PBEsol+DMFT gives NiPt₃S₈ (space group R3̄m, #166) (+2.4% (101̄0) biaxial strain) a largest long-lived d-shell local moment in the paramagnetic state of 0.027 Bohr magnetons and a maximum equal-time d-shell moment of 1.109 Bohr magnetons.

MACE-MPA-0 (machine-learned potential) gives Mn2AlGaN (space group P4/mmm) a bulk modulus B of 141 GPa.